- Si(100)-(2×1), with one OH and one H on each dimer, and every OH on the same side of the row, surface Si atom (bonded to H and 2 Si, and to C of the adsorbate; 1.4 Å below the adsorbate-free surface's top heavy atom) beside reacted benzaldehyde (inserted into a surface Si-Si bond), coverage 0.85 per nm²: r2SCAN+rVV10 (remark: other products may be lower) Si–H bond length 1.49 Å, minimum Si–Si bond length 2.34 Å, upper end of the Si–Si bond-length range 2.36 Å, distance from surface Si to the bonded C atom of the adsorbate 1.94 Å